First-principles data

V at the Σ7 (21-30)[0001] symmetric tilt grain boundary in hcp Ru (most stable site, one solute atom per 0.61 nm²) was studied in r2SCAN, where its nearest Ru neighbour distance from the V solute equals 2.32 Å, its q_Bader of the V solute equals 1.15 e, its magnetic moment of the V solute (Hirshfeld) equals 0.00 μB and its Voronoi volume of the V solute equals 13.1 Å^3.